DFT results

1. PbB2Se4 (space group I422, no. 97): MACE-MPA-0 (machine-learned potential) bulk modulus 41 GPa
2. Y4HfAu5 (space group P4/mmm, no. 123): MACE-MPA-0 (machine-learned potential) bulk modulus 89 GPa